Task: estimate the r²SCAN+rVV10 result for Pd3La4Te in P63/mmc.
Answer: ρ 7.17 g/cm3, energy relative to competing phases 88 meV atom⁻¹, cohesive energy (E_coh) 5.08 eV atom⁻¹ and total density of states (TDOS) at EF 0.30 per eV per atom

Task: estimate the PBEsol result for MoSc2 in I4/mmm.
Answer: ρ 5.12 g/cm3, energy relative to competing phases 164 meV atom⁻¹ and total density of states (TDOS) at EF 1.36 per eV per atom

Task: estimate the r2SCAN result for IrZnSr2O6 in P21/c.
Answer: ρ 7.08 g/cm3, energy relative to competing phases -29 meV atom⁻¹ and cohesive energy (E_coh) 4.91 eV atom⁻¹

Task: estimate the r2SCAN result for Co7Ir in P-6m2.
Answer: ρ 11.19 g/cm3, cohesive energy (E_coh) 4.97 eV atom⁻¹ and total density of states (TDOS) at EF 0.76 per eV per atom

Task: estimate the r2SCAN result for AlSiCN in P3m1.
Answer: ρ 3.25 g/cm3 and energy relative to competing phases 35 meV atom⁻¹

Task: estimate the r2SCAN result for Bi2SrTe4 in R-3m.
Answer: ρ 6.51 g/cm3, energy relative to competing phases 38 meV atom⁻¹ and cohesive energy (E_coh) 2.94 eV atom⁻¹

Q: What does r²SCAN+rVV10 give for Sn2BaNa in Pnma?
A: The ρ is 4.83 g/cm3, the energy relative to competing phases is -20 meV atom⁻¹, the cohesive energy (E_coh) is 3.18 eV atom⁻¹ and the total density of states (TDOS) at EF is 0.25 per eV per atom.

Q: What does r²SCAN+rVV10 give for Bi2Cd in P-3m1?
A: The ρ is 9.59 g/cm3, the energy relative to competing phases is 89 meV atom⁻¹, the cohesive energy (E_coh) is 2.03 eV atom⁻¹ and the total density of states (TDOS) at EF is 0.42 per eV per atom.

Task: estimate the r²SCAN+rVV10 result for InAsS4 in I-4.
Answer: ρ 3.48 g/cm3, energy relative to competing phases 84 meV atom⁻¹ and cohesive energy (E_coh) 3.31 eV atom⁻¹

Q: What does r²SCAN+rVV10 give for InSiS3 in P-31m?
A: The ρ is 3.64 g/cm3, the energy relative to competing phases is -1 meV atom⁻¹ and the cohesive energy (E_coh) is 4.06 eV atom⁻¹.

Q: What does r2SCAN give for RaB6 in Pm-3m?
A: The ρ is 5.99 g/cm3, the energy relative to competing phases is -407 meV atom⁻¹ and the cohesive energy (E_coh) is 5.92 eV atom⁻¹.

Q: What does r²SCAN+rVV10 give for RhPd2Te2 in Ibam?
A: The ρ is 9.88 g/cm3, the energy relative to competing phases is -21 meV atom⁻¹, the cohesive energy (E_coh) is 4.34 eV atom⁻¹ and the total density of states (TDOS) at EF is 0.33 per eV per atom.

Task: estimate the r2SCAN result for ZnFe2 in P-3m1.
Answer: ρ 8.12 g/cm3, energy relative to competing phases 46 meV atom⁻¹, cohesive energy (E_coh) 3.57 eV atom⁻¹ and total density of states (TDOS) at EF 0.53 per eV per atom

Task: estimate the rev-vdW-DF2 result for Sn2S3 in P-3m1.
Answer: ρ 4.73 g/cm3, energy relative to competing phases 51 meV atom⁻¹ and total density of states (TDOS) at EF 0.26 per eV per atom
As measured, Sn2S3 (ottemannite, Pnma) has a density of 4.87 g/cm³ (synthetic).

Task: estimate the r2SCAN result for TiAl3-type Ga3Hf.
Answer: ρ 9.59 g/cm3, energy relative to competing phases -37 meV atom⁻¹, cohesive energy (E_coh) 4.13 eV atom⁻¹ and total density of states (TDOS) at EF 0.24 per eV per atom

Q: What does r²SCAN+rVV10 give for K2Te3 in Cmc21?
A: The ρ is 4.15 g/cm3, the energy relative to competing phases is 12 meV atom⁻¹ and the cohesive energy (E_coh) is 2.72 eV atom⁻¹.